{"formula": "bixbyite In2O3", "sg": "Ia-3", "case": "Mo on In's site next to interstitial F, charge +1, spin 1/2, on the In site with 6 O at a mean 2.19 Å, about C1 symmetry, nucleus: In with 6 O at 2.17 to 2.31 Å, 3.75 Å from the atom with the most spin", "xc": "r2SCAN on HSE06 geometries", "quadrupole coupling eQVzz/h of ¹¹⁵In [MHz]": 171, "net spin on the atom (in its Voronoi cell) [electrons]": 0.005}